## a-In–Ga–Zn–O with cation ratio In:Ga:Zn = 1:1:2, O atom (neighbours Zn at 1.98 Å (which has 5 O), Zn at 2.03 Å (3 O), Ga at 2.05 Å (5 O), In at 2.09 Å (4 O); 2.38 Å from the defect) at an O vacancy with one H 4.7 Å away (charge 0; as H on metal; the missing O was bonded to 1 In and 2 Zn; the metals nearest to the vacant site are In at 1.6 Å, Zn at 2.2 Å, Zn at 2.4 Å, Zn at 3.1 Å and Ga at 3.4 Å)
DFT (r2SCAN) results
remark: not checked against measurements; a learned potential made the glass; it may ionize in a larger cell; this form is never the stable one in HSE06
isotropic hyperfine interaction constant of the ¹⁷O nucleus: -46.1 MHz
smallest-magnitude principal component of the oxygen-17 hyperfine interaction: -30.4 MHz
intermediate-magnitude ¹⁷O A-tensor principal component: -30.6 MHz
largest-magnitude principal value of the ¹⁷O hyperfine tensor: -77.3 MHz

## a-In–Ga–Zn–O with cation ratio In:Ga:Zn = 1:3:6, O atom (neighbours Ga at 1.84 Å (which has 4 O), Ga at 1.90 Å (4 O), Zn at 2.00 Å (4 O); 2.46 Å from the defect) at an O vacancy with one H 2.4 Å away (charge 0; as H on metal; the missing O was bonded to 1 Ga and 2 Zn; the metals nearest to the vacant site are Zn at 1.6 Å, Ga at 1.8 Å, Ga at 2.7 Å, Zn at 2.9 Å and Zn at 3.4 Å)
LAK on r2SCAN geometries results
remark: not checked against measurements; a learned potential made the glass; this form is never the stable one in HSE06
isotropic hyperfine interaction constant of the ¹⁷O nucleus: -34.3 MHz
smallest-magnitude principal component of the oxygen-17 hyperfine interaction: -26.5 MHz
intermediate-magnitude ¹⁷O A-tensor principal component: -26.7 MHz
largest-magnitude principal value of the ¹⁷O hyperfine tensor: -49.7 MHz

## amorphous In-Ga-Zn oxide (In:Ga:Zn = 4:2:3), O atom (neighbours Ga at 1.87 Å (which has 4 O), Ga at 1.88 Å (2 O), Zn at 1.98 Å (4 O); 2.81 Å from the defect) at an O vacancy with one H 2.8 Å away (charge 0; as H on metal; the missing O was bonded to 2 In and 1 Ga; the metals nearest to the vacant site are Ga at 1.8 Å, Ga at 2.3 Å, In at 2.4 Å, Zn at 2.5 Å and In at 2.9 Å)
LAK on r2SCAN geometries results
remark: not checked against measurements; a learned potential made the glass; it may ionize in a larger cell; this form is never the stable one in HSE06
isotropic hyperfine interaction constant of the ¹⁷O nucleus: -60.3 MHz
smallest-magnitude principal component of the oxygen-17 hyperfine interaction: -50.8 MHz
intermediate-magnitude ¹⁷O A-tensor principal component: -51.2 MHz
largest-magnitude principal value of the ¹⁷O hyperfine tensor: -78.7 MHz

## a-In–Ga–Zn–O with cation ratio In:Ga:Zn = 3:2:1, O atom (neighbours Ga at 1.82 Å (which has 4 O), In at 2.15 Å (4 O), Zn at 2.16 Å (5 O), Zn at 2.28 Å (4 O); 2.67 Å from the defect) at an O vacancy with one H 2.8 Å away (charge 0; as H on metal; the missing O was bonded to 1 In, 1 Ga and 2 Zn; the metals nearest to the vacant site are Ga at 2.0 Å, In at 2.0 Å, Zn at 2.2 Å, Zn at 2.5 Å and In at 3.6 Å)
DFT (r2SCAN) results
remark: not checked against measurements; a learned potential made the glass; it may ionize in a larger cell; this form is never the stable one in HSE06
isotropic hyperfine interaction constant of the ¹⁷O nucleus: -33.6 MHz
smallest-magnitude principal component of the oxygen-17 hyperfine interaction: -25.9 MHz
intermediate-magnitude ¹⁷O A-tensor principal component: -26.5 MHz
largest-magnitude principal value of the ¹⁷O hyperfine tensor: -48.4 MHz

## amorphous In-Ga-Zn oxide (In:Ga:Zn = 1:4:1), O atom (neighbours Ga at 1.84 Å (which has 4 O), Ga at 1.88 Å (3 O), Ga at 2.12 Å (5 O); 2.75 Å from the defect) at an O vacancy with one H 2.2 Å away (charge 0; as H on metal; the missing O was bonded to 3 Ga; the metals nearest to the vacant site are Ga at 1.6 Å, Ga at 1.7 Å, Ga at 2.4 Å, Ga at 3.7 Å and Ga at 3.7 Å)
HSE06 on r2SCAN geometries results
remark: not checked against measurements; a learned potential made the glass; this form is never the stable one in HSE06
isotropic hyperfine interaction constant of the ¹⁷O nucleus: -30.3 MHz
smallest-magnitude principal component of the oxygen-17 hyperfine interaction: -20.5 MHz
intermediate-magnitude ¹⁷O A-tensor principal component: -20.8 MHz
largest-magnitude principal value of the ¹⁷O hyperfine tensor: -49.5 MHz

## amorphous In-Ga-Zn oxide (In:Ga:Zn = 10:1:1), O atom (neighbours Ga at 1.93 Å (which has 4 O), In at 2.10 Å (4 O), In at 2.26 Å (5 O), In at 2.29 Å (4 O); 5.27 Å from the defect) at an O vacancy holding one H (charge 0; as H on metal; the missing O was bonded to 2 In and 1 Ga; nearest metals Ga at 2.1 Å, In at 2.4 Å, In at 2.8 Å, In at 3.2 Å and In at 3.5 Å)
HSE06 on r2SCAN geometries results
remark: not checked against measurements; a learned potential made the glass; it may ionize in a larger cell; this form is never the stable one in HSE06
isotropic hyperfine interaction constant of the ¹⁷O nucleus: -107 MHz
smallest-magnitude principal component of the oxygen-17 hyperfine interaction: -96.0 MHz
intermediate-magnitude ¹⁷O A-tensor principal component: -96.0 MHz
largest-magnitude principal value of the ¹⁷O hyperfine tensor: -128 MHz

## InGaZnO₄ in the amorphous phase, O atom (neighbours Ga at 1.86 Å (which has 4 O), Ga at 1.88 Å (4 O), Zn at 2.00 Å (3 O); 3.09 Å from the defect) at an O vacancy holding one H (charge 0; as H on metal; the missing O was bonded to 1 Ga and 2 Zn; nearest metals Zn at 1.8 Å, Ga at 1.9 Å, Zn at 2.0 Å, Zn at 2.7 Å and Zn at 3.3 Å)
DFT (r2SCAN) results
remark: not checked against measurements; a learned potential made the glass; it may ionize in a larger cell; this form is never the stable one in HSE06
isotropic hyperfine interaction constant of the ¹⁷O nucleus: -32.6 MHz
smallest-magnitude principal component of the oxygen-17 hyperfine interaction: -24.5 MHz
intermediate-magnitude ¹⁷O A-tensor principal component: -24.7 MHz
largest-magnitude principal value of the ¹⁷O hyperfine tensor: -48.6 MHz

## a-In–Ga–Zn–O with cation ratio In:Ga:Zn = 1:2:1, O atom (neighbours Ga at 1.92 Å (which has 4 O), Ga at 1.94 Å (4 O), In at 2.34 Å (5 O), In at 2.38 Å (6 O); 3.14 Å from the defect) at an O vacancy with two H 2.4 and 2.7 Å away (charge +1; as H2; the missing O was bonded to 1 In, 1 Ga and 1 Zn; the metals nearest to the vacant site are Ga at 2.0 Å, Zn at 2.0 Å, In at 2.9 Å, Ga at 3.1 Å and Ga at 3.2 Å)
HSE06 on r2SCAN geometries results
remark: not checked against measurements; a learned potential made the glass; this form is never the stable one in HSE06
isotropic hyperfine interaction constant of the ¹⁷O nucleus: -31.2 MHz
smallest-magnitude principal component of the oxygen-17 hyperfine interaction: -21.6 MHz
intermediate-magnitude ¹⁷O A-tensor principal component: -21.8 MHz
largest-magnitude principal value of the ¹⁷O hyperfine tensor: -50.2 MHz